Simulation summary

HISS run on an O vacancy with added 2 H near the interface of Al2O3 on Ge(001), 0.4 Å into the amorphous Al2O3 from interface 1, the upper (001) face of Ge against Al2O3 (remark: one site in one model; shallow levels aren't counted; the passivant doesn't stay bonded at the defect; includes a wider rearrangement of the stack; its rebonding leaves an atom further out short of a bond) finished: thermodynamically stable charge state with the Fermi level at the Ge valence band maximum = 2 e, charge state of lowest formation energy at the Ge conduction band minimum = 0.00 e